| Crystal | Symmetry | Theory | a [angstrom] | Cell length b [angstrom] | Cell length c [angstrom] |
|---|---|---|---|---|---|
| InAl₃As₃Sb | Pm, no. 6 | r²SCAN | 5.899 | 4.173 | 8.343 |
| SrMgPtGa₂ | C2, no. 5 | r²SCAN | 6.211 | 11.06 | 4.374 |